Calculated properties

Q: What does PBEsol on r²SCAN geometries give for Re substituting for Ta in amorphous TaC (arithmetic mean over sites) (remark: not checked against measurements; a learned potential made the glass; the electronic state varies in some hops; sites were chosen for an easy hop of the host's atom)?
A: The barrier to hop into a neighbouring Ta vacancy is 1.54 eV and the activation energy of the vacancy hop relative to Ta's own (barrier difference less binding) is 0.25 eV.

Q: What does PBEsol on r²SCAN geometries give for Pt on Ta's site in amorphous Ta50N32O18 (mean over sites) (remark: not checked against measurements; a learned potential made the glass; other atoms move most in some hops; sites were chosen for an easy hop of the host's atom)?
A: The barrier to hop into a neighbouring Ta vacancy is 2.86 eV.